Calculated properties

reaction MoH(Cp)* → Mo(Cp)* + H* on Si-terminated Mo5Si3(110); harmonic transition-state theory on r2SCAN+rVV10//rev-vdW-DF2 (remark: the same calculation in rev-vdW-DF2 missed its lab check on barriers); log10 of the forward rate constant in s⁻¹ at 200 °C: 12.7; log10 of the forward rate constant in s⁻¹ at 300 °C: 12.8; log10 of the forward rate constant in s⁻¹ at 400 °C: 12.8; log10 of the backward rate constant in site⁻¹ s⁻¹ at 300 °C and unit coverages: 11.8
reaction Ti(CH3CH(CH3)O)4* + H* → Ti(CH3CH(CH3)O)3* + CH3CH(CH3)OH* on Si/Ti-terminated Ti5Si3(0001); harmonic transition-state theory on RPBE//rev-vdW-DF2 (remark: the program warned about an electronic state; the saddle is only one stage's, and another may be higher; a much lower path may exist; DFT didn't follow the whole path); log10(kf/s⁻¹) at 200 °C, per site at unit coverages: -17.5; log10(kf/s⁻¹) at 300 °C, per site at unit coverages: -12.1; log10(kf/s⁻¹) at 400 °C, per site at unit coverages: -8.4; log10 of the backward rate constant in site⁻¹ s⁻¹ at 300 °C and unit coverages: -3.5
BHF₂* → BHF* + F* on Rh(100); harmonic transition-state theory on r2SCAN+rVV10//rev-vdW-DF2 (remark: the same calculation in rev-vdW-DF2 missed its lab check on barriers; the path may rise further; only an estimate, as no saddle converged; further bonds break past the saddle); log10 of the forward rate constant in s⁻¹ at 200 °C: 10.2; log10 of the forward rate constant in s⁻¹ at 300 °C: 10.6; log10 of the forward rate constant in s⁻¹ at 400 °C: 10.8; log₁₀ of the surface reaction probability per collision from the gas phase at 300 °C: -2.8
surface reaction SiH₃N(CH₃)₂_ads → SiH₂N(CH₃)₂_ads + H_ads on tetragonal MoSi₂(110) terminated by both Mo and Si atoms; harmonic transition-state theory on r2SCAN+rVV10//rev-vdW-DF2 (remark: the same calculation in rev-vdW-DF2 missed its lab check on barriers); log10 of the forward rate constant in s⁻¹ at 200 °C: 9.4; log10 of the forward rate constant in s⁻¹ at 300 °C: 9.8; log10 of the forward rate constant in s⁻¹ at 400 °C: 10.2; log10 of the backward rate constant in site⁻¹ s⁻¹ at 300 °C and unit coverages: 9.6; log₁₀ of the surface reaction probability per collision from the gas phase at 300 °C: 0.0
the reaction SiCl4* → SiCl3* + Cl* on Si-terminated TaSi2(10-12) precovered with 7.9 Cl per nm², 1.53 nm² cell; harmonic transition-state theory on r2SCAN+rVV10//rev-vdW-DF2 (remark: the same calculation in rev-vdW-DF2 missed its lab check on clean surfaces' barriers; the surface itself rearranges; the layer rearranges into a lower form than its reference; the layer has a lower arrangement that the search missed; the barrier may be too high, as the path starts above the reactants' lowest state; counts from the reactant's rearranged layer; the top may be too high, as its layer is in a higher form than the reactant's; may include a further rebuilding of the surface; DFT didn't follow the whole path; may be too fast, as any rise to the separated fragments isn't counted); log10 of the forward rate constant in s⁻¹ at 200 °C: -14.7; log10 of the forward rate constant in s⁻¹ at 300 °C: -10.1; log10 of the forward rate constant in s⁻¹ at 400 °C: -6.9
decomposition of *RuCl₂(CO)₃ to *RuCl₂(CO)₂ and *CO on C₂H₅-modified Ru(0001) (C₂H₅ coverage 3.9 nm⁻²), 1.02 nm² surface supercell; harmonic transition-state theory on r2SCAN+rVV10//rev-vdW-DF2 (remark: the same calculation in rev-vdW-DF2 missed its lab check on clean surfaces' barriers; may be too fast, as any rise to the separated fragments isn't counted); log10 of the forward rate constant in s⁻¹ at 200 °C: 8.9; log10 of the forward rate constant in s⁻¹ at 300 °C: 9.5; log10 of the forward rate constant in s⁻¹ at 400 °C: 10.0; base-10 logarithm of the reaction probability per incident gas molecule at 300 °C, if not blocked by the layer: 0.0
reaction Ti(N(CH3)2)2Cl2* → Ti(N(CH3)2)2Cl* + Cl* on Al-terminated Al3Ti(110) precovered with 17.1 H per nm², 1.4 nm² surface supercell; harmonic transition-state theory on r2SCAN+rVV10//rev-vdW-DF2 (remark: the same calculation in rev-vdW-DF2 missed its lab check on clean surfaces' barriers; the layer rearranges into a higher form than its reference, and a lower one may exist; the barrier may be far too high, as the path may not begin at the reactant's lowest pose; the search may have missed a lower arrangement of the layer; may be too fast, as any rise to the separated fragments isn't counted); log10 of the forward rate constant in s⁻¹ at 200 °C: 6.3; log10 of the forward rate constant in s⁻¹ at 300 °C: 7.6; log10 of the forward rate constant in s⁻¹ at 400 °C: 8.6
the reaction NH* + O* → OH* + N* on Al-terminated D023-ZrAl3(110); harmonic transition-state theory on optB88-vdW//rev-vdW-DF2 (remark: the same calculation in rev-vdW-DF2 missed its lab check on barriers); log10(kf/s⁻¹) at 200 °C, per site at unit coverages: -1.4; log10(kf/s⁻¹) at 300 °C, per site at unit coverages: 1.1; log10(kf/s⁻¹) at 400 °C, per site at unit coverages: 2.9; log10 of the backward rate constant in site⁻¹ s⁻¹ at 300 °C and unit coverages: 7.1
CCHCHCHC(a) → CCHCHCC(a) + H(a) on RuAl(110)-Al/Ru; harmonic transition-state theory on RPBE//rev-vdW-DF2; log10 of the forward rate constant in s⁻¹ at 200 °C: -1.1; log10 of the forward rate constant in s⁻¹ at 300 °C: 1.4; log10 of the forward rate constant in s⁻¹ at 400 °C: 3.2; log10 of the backward rate constant in site⁻¹ s⁻¹ at 300 °C and unit coverages: 5.2
reaction ScCp2Cl* + SiH3* → ScCp2* + SiH3Cl* on Sc/Si-terminated ScSi(010) (axes c < a < b); harmonic transition-state theory on r2SCAN+rVV10//rev-vdW-DF2 (remark: the same calculation in rev-vdW-DF2 missed its lab check on barriers); log10(kf/s⁻¹) at 200 °C, per site at unit coverages: -6.2; log10(kf/s⁻¹) at 300 °C, per site at unit coverages: -3.2; log10(kf/s⁻¹) at 400 °C, per site at unit coverages: -1.0; log10 of the backward rate constant in site⁻¹ s⁻¹ at 300 °C and unit coverages: 10.2
SiCl₃I* → SiCl₂I* + Cl* on the Si/Ti-terminated C54-TiSi₂(131) surface (lattice parameters a < b < c); harmonic transition-state theory on optB88-vdW//rev-vdW-DF2 (remark: the same calculation in rev-vdW-DF2 missed its lab check on barriers; an adsorbate has partly split; it probably has a faster way to split; further bonds break past the saddle); log10 of the forward rate constant in s⁻¹ at 200 °C: 10.6; log10 of the forward rate constant in s⁻¹ at 300 °C: 11.0; log10 of the forward rate constant in s⁻¹ at 400 °C: 11.2
CuI* → Cu* + I* on Al-terminated θ-CuAl₂(001) with 15.7 Al/nm² preadsorbed, 1.46 nm² surface supercell; harmonic transition-state theory on r2SCAN+rVV10//rev-vdW-DF2 (remark: the same calculation in rev-vdW-DF2 missed its lab check on clean surfaces' barriers; the surface itself rearranges; it may split as it lands); log10 of the forward rate constant in s⁻¹ at 200 °C: 11.6; log10 of the forward rate constant in s⁻¹ at 300 °C: 11.7; log10 of the forward rate constant in s⁻¹ at 400 °C: 11.8
elementary step Ta(CH₃O)₄(NH)(ad) → Ta(CH₃O)₃(NH)(ad) + CH₃O(ad) on ε-TaN(10-11) terminated by N atoms; harmonic transition-state theory on optB88-vdW//rev-vdW-DF2 (remark: the same calculation in rev-vdW-DF2 missed its lab check on barriers; the barrier may be too low, as DFT didn't follow the whole path); log10 of the forward rate constant in s⁻¹ at 200 °C: 12.3; log10 of the forward rate constant in s⁻¹ at 300 °C: 12.5; log10 of the forward rate constant in s⁻¹ at 400 °C: 12.6; log10 of the backward rate constant in site⁻¹ s⁻¹ at 300 °C and unit coverages: 1.7
the reaction MoO2(acac)2* → MoO2(CH3C(O)CHC(CH2)O)(acac)* + H* on Mo(321) precovered with 5.4 CO per nm², 1.67 nm² cell, acac: acetylacetonate; harmonic transition-state theory on rev-vdW-DF2 (remark: this method missed its lab check on clean surfaces' barriers; the surface itself rearranges; the layer rearranges into a higher form than its reference, and a lower one may exist; may be too fast, as any rise to the separated fragments isn't counted); log10 of the forward rate constant in s⁻¹ at 200 °C: 3.4; log10 of the forward rate constant in s⁻¹ at 300 °C: 5.0; log10 of the forward rate constant in s⁻¹ at 400 °C: 6.2; base-10 logarithm of the reaction probability per incident gas molecule at 300 °C, if not blocked by the layer: 0.0
reaction Ir(CH2CHCHCH2)(Cp)* + O* → Ir(cyclo[CCHCHCHCH])(CH2CHCHCH2)* + OH* on Ir(111) precovered with 7.4 O per nm², 1.61 nm² surface supercell; harmonic transition-state theory on rev-vdW-DF2 (remark: this method missed its lab check on clean surfaces' barriers; may be too fast, as any rise to the separated fragments isn't counted); log10(kf/s⁻¹) at 200 °C, per site at unit coverages: 6.5; log10(kf/s⁻¹) at 300 °C, per site at unit coverages: 7.7; log10(kf/s⁻¹) at 400 °C, per site at unit coverages: 8.6
reaction Ni(tmeda)Cl2* → Ni(tmeda)Cl* + Cl* on Ni/Si-terminated NiSi(111) precovered with 2.6 N(CH3)2 per nm², 1.54 nm² cell, tmeda: tetramethylethylenediamine; harmonic transition-state theory on RPBE//rev-vdW-DF2 (remark: an adsorbed state may be short-lived; the barrier may be too high, as the path starts above the reactants' lowest state; may be too fast, as any rise to the separated fragments isn't counted; may be bound too weakly, as this method favours another spin; the reactant is unbound in this method, so this means little); log10 of the forward rate constant in s⁻¹ at 200 °C: -5.6; log10 of the forward rate constant in s⁻¹ at 300 °C: -2.5; log10 of the forward rate constant in s⁻¹ at 400 °C: -0.2